First-principles data

With MS-B86bl, we obtain for C11b AlCr₂ (+2% uniaxial strain along [100]) a density of states within about 0.2 eV of the Fermi energy of 0.778 states/eV per atom and an average Fermi velocity of 3.007 10⁵ m/s.
With PBEsol, we obtain for Ti₄FeRh intermetallic in P4/mmm, no. 123 (-1.5% uniaxial strain along [110]) a density of states within about 0.2 eV of the Fermi energy of 0.821 states/eV per atom, an E(ε) − E(0) of 1.990 meV per atom and a σ (uniaxial, tension positive) of -2.784 GPa.
Calculations on ZnTiLa₂As₂O₂ in P4̄m2, no. 115 with r2SCAN yield a density of states within about 0.2 eV of the Fermi energy of 0.487 states/eV per atom.
Calculations on alpha-Ta2C in P-3m1 (-1.5% biaxial strain in the (11-20) plane) with TASK yield a density of states within about 0.2 eV of the Fermi energy of 0.215 states/eV per atom.
With mBEEF, we obtain for Pt₂Ti₃Al₅ intermetallic in P4/mmm, no. 123 a density of states within about 0.2 eV of the Fermi energy of 0.406 states/eV per atom.
With LDA, we obtain for Mg₂Cu intermetallic in Fm3̄m, no. 225 (on the lattice of Mg2Ni) a density of states within about 0.2 eV of the Fermi energy of 0.445 states/eV per atom, an average Fermi velocity of 9.711 10⁵ m/s, an arithmetic mean of the Voigt and Reuss shear moduli of 11.22 GPa, an isotropic Young's modulus in the Voigt–Reuss–Hill (VRH) scheme of 31.93 GPa, a C11 of 112.3 GPa and a C12 of 48.40 GPa.
With PBEsol, we obtain for triiron aluminide in Fm3̄m, no. 225 (-2.4% uniaxial strain along [111]) a density of states within about 0.2 eV of the Fermi energy of 0.909 states/eV per atom, an average Fermi velocity of 2.284 10⁵ m/s, a DOS spin polarization near EF of -28.12 %, a largest local spin magnetic moment μ_spin of 2.271 μB, an E_MCA (positive: easy axis, negative: easy plane) of -0.028 meV per atom and a uniaxial magnetocrystalline anisotropy constant Ku (positive for easy axis) of -0.400 MJ/m³. Experiment gives unstrained Fe3Al (Fm-3m) a magnetic anisotropy constant of -0.008 MJ/m³ (298 K, annealed, fully ordered, 13.9 wt% Al). Experiment gives unstrained Fe3Al (ordered bcc, Fm-3m) an ordered moment of 2.14 μB (for Fe, Fe site with eight Fe neighbours).
With r2SCAN+rVV10, we obtain for nickel lead silicide (Ni₅PbSi) in P4/mmm, no. 123 a density of states within about 0.2 eV of the Fermi energy of 0.238 states/eV per atom.
Calculations on hafnium tin telluride (HfSn₂Te₆) in C2/m, no. 12 (-1.5% uniaxial strain along [001], other dimensions held) with HSE06+D3(BJ) (remark: doubtful) yield a density of states within about 0.2 eV of the Fermi energy of 0.290 states/eV per atom.
Calculations on iron aluminum silicide (Fe₄AlSi₃) in P4/mmm, no. 123 (-2.4% biaxial strain in the (100) plane) with WC yield a density of states within about 0.2 eV of the Fermi energy of 0.408 states/eV per atom.
With LDA, we obtain for Hf₄RuRh intermetallic in P4/mmm, no. 123 a density of states within about 0.2 eV of the Fermi energy of 0.776 states/eV per atom.
With r2SCAN, we obtain for L12 CrPt3 in Pm-3m a density of states within about 0.2 eV of the Fermi energy of 1.165 states/eV per atom, an average Fermi velocity of 3.468 10⁵ m/s, a DOS spin polarization near EF of 51.24 % and a largest local spin magnetic moment μ_spin of 2.921 μB. As measured, it has an ordered moment of 2.22 μB (for Cr, 300 K, ordered alloy).